DFT results

We ran rMS-RPBEl on Zr3HfSe4Te4 in Cm (remark: doubtful: it includes the strain energy of another functional's geometry) and found that its ΔEf is -1.1 eV per atom.